Calculated properties

| Compound | System | Method | Remark | Result |
|---|---|---|---|---|
| clean (0001) surface of Ru | reaction W(CO)5* → W(CO)4* + CO* (further dissociation; following W(CO)6 → W(CO)5* + CO*; the grafted W is bonded to four Ru of the surface), 1.01 nm² surface cell | RPBE//r2SCAN+rVV10 | not checked against measurements; the initial surface has a lower form | energy of the products relative to the reactants -0.27 eV |
| MoO2(acac)(ads) → MoO2(ads) + acac(ads) on Mo(321) | acac: acetylacetonate | r2SCAN+rVV10//rev-vdW-DF2 | this method puts whole depositions too far uphill | ΔE_rxn (species adsorbed separately) -0.75 eV |